DFT results

## tetrataenite (NiFe), (101) face, 8.2 Å slab
revPBE results
calculated band gap: 0.0 eV